F-terminated amorphous HfO2 (6.7 F nm⁻²), surface Hf atom (bonded to 5 O and F, and to N of the adsorbate; 3.4 Å below the adsorbate-free surface's top heavy atom) beside intact adsorbed NF3, at a coverage of 0.84/nm² | HSE06 ΔSCF on r2SCAN+rVV10 geometries (remark: its lab check passed, but had no case like this; one small patch, and a learned potential made the glass; the surface is metastable, as it has a lower form; its calibration, in a metal, may not carry over; at best metastable, as a reacted form is lower; less sure for a transition metal in a compound) | Hf 4f7/2 binding energy (referenced to the vacuum level of the adsorbate-free surface, calibrated to one measured line) 22.60 eV